Calculated properties

Compound	Symmetry	Case	Method	Result
orthorhombic V4SO7	Imm2	dopant pair: middle	HSE03	density of states within about 0.4 eV of the Fermi level 0.018 states/eV per atom; net spin moment of the cell 8 μB; largest spin moment on one atom 1.209 μB
rhombohedral Sc2AuAl3	R-3m	neutral Al-on-Sc antisite defect (Al_Sc), 24-atom simulation cell	r2SCAN+SOC	density of states within about 0.4 eV of the Fermi level 0.596 states/eV per atom
orthorhombic PtNi3	Cmmm	neutral Ni-on-Pt antisite defect (Ni_Pt), 32-atom simulation cell	GAM	density of states within about 0.4 eV of the Fermi level 1.454 states/eV per atom; spin polarisation near the Fermi level -76.92 %; net spin moment of the cell 20.82 μB; largest spin moment on one atom 0.789 μB
Nb2WMo4	R3m	Sn substituting for Nb (site 1 of 2), 1 in 8	PBEsol	density of states within about 0.4 eV of the Fermi level 0.551 states/eV per atom
monoclinic NbWS2Se2	Cm	-	HSEsol	density of states within about 0.4 eV of the Fermi level 0.290 states/eV per atom
tetragonal V14MoIr	P4/mmm	-	SOGGA	density of states within about 0.4 eV of the Fermi level 1.328 states/eV per atom
Zr3Al2	P42/mnm	Hf substituting for Zr (site 2 of 3), 1 in 24	rMS-RPBEl	density of states within about 0.4 eV of the Fermi level 0.990 states/eV per atom
CuAl5	P-3m1	-	r2SCAN	density of states within about 0.4 eV of the Fermi level 0.373 states/eV per atom
tetragonal LaScPd2	P4/mmm	neutral La-on-Pd antisite defect (La_Pd), 32-atom simulation cell	r2SCAN	density of states within about 0.4 eV of the Fermi level 0.833 states/eV per atom
trigonal Nb4MoCN4	P3m1	neutral Nb-on-Mo antisite defect (Nb_Mo), 40-atom simulation cell	MGGAC	density of states within about 0.4 eV of the Fermi level 0.177 states/eV per atom
hexagonal Zr2RuGa3	P63/mmc	neutral vacancy on the Ru sublattice (V_Ru), 36-atom simulation cell	HSE06	density of states within about 0.4 eV of the Fermi level 0.532 states/eV per atom
trigonal InAuCuBi	P3m1	neutral C in an interstitial position (C_i), 36-atom simulation cell	PBEsol	density of states within about 0.4 eV of the Fermi level 0.369 states/eV per atom
Mo2GaC MAX phase	P63/mmc	Mn substituting for Mo, 1 in 16	HSE06	density of states within about 0.4 eV of the Fermi level 0.409 states/eV per atom; spin polarisation near the Fermi level -4.20 %; net spin moment of the cell 3.89 μB; largest spin moment on one atom 3.720 μB
monoclinic Ba4Ge2O	P21/m	Al at the Ge position (Al_Ge) (site 1 of 2), substitution level 1/8	HSE06	density of states within about 0.4 eV of the Fermi level 0.296 states/eV per atom
orthorhombic SrCaRu2O6	Amm2	P at the O position (P_O) (site 2 of 4), substitution level 1/18	r2SCAN	density of states within about 0.4 eV of the Fermi level 0.628 states/eV per atom
monoclinic Hf4SnSe10	C2/m	neutral Sn self-interstitial (Sn_i), 30-atom simulation cell	rVV10	density of states within about 0.4 eV of the Fermi level 0.202 states/eV per atom
monoclinic CsCuAs	C2/m	neutral Cu-on-As antisite defect (Cu_As), 36-atom simulation cell	HSE12s	density of states within about 0.4 eV of the Fermi level 0.361 states/eV per atom
monoclinic Au2Ga5	C2/c	-	r2SCAN	density of states within about 0.4 eV of the Fermi level 0.254 states/eV per atom
monoclinic Zr4GeP2	P21/m	neutral vacancy on the P sublattice (V_P), 28-atom simulation cell	HSE06	density of states within about 0.4 eV of the Fermi level 0.413 states/eV per atom
triclinic Mg5HfAu6	P-1	-	r2SCAN	density of states within about 0.4 eV of the Fermi level 0.349 states/eV per atom
Nb4W2C5	C2	-	r2SCAN	density of states within about 0.4 eV of the Fermi level 0.373 states/eV per atom
trigonal TiSn2S6	P-31m	Sb at the Sn position (Sb_Sn), 16.7% Sb-doped	rev-vdW-DF2	density of states within about 0.4 eV of the Fermi level 0.258 states/eV per atom
SrCo3B2	P6/mmm	neutral Co vacancy, 36-atom cell	PBEsol	density of states within about 0.4 eV of the Fermi level 0.537 states/eV per atom
rhombohedral Hf2Ti3Rh	R-3m	-	vdW-DF2	density of states within about 0.4 eV of the Fermi level 1.385 states/eV per atom